| Crystal | Symmetry | System | Functional | Result | observed |
|---|---|---|---|---|---|
| NbGeC$_{2}$ | P3m1 | (0001) plane strained biaxially by -2% | rev-vdW-DF2 | DOS near E$_{F}$ (about ±0.4 eV) 0.344 states/eV per atom | - |
| 6H-carborundum | - | - | HSE06 | a 3.074 Å; cell parameter along the c axis 15.08 Å; density 3.238 g/cc; mean distance to the closest neighbouring atom 1.882 Å | a = 3.08, c = 15.12 Å (6H, 298 K), density = 3210 kg/m³ (6H, 300 K) |
| Ag$_{2}$SnSSe$_{2}$ | Cmc2$_{1}$ | +3.38% [010]/[100] shear strain | B3PW91 | calculated E$_{g}$ 1.25 eV | - |
| NbPt$_{3}$S$_{3}$Se$_{5}$ | P3m1 | - | HSE06+D3(BJ) | volume per atom 19.0 Å^3/atom | - |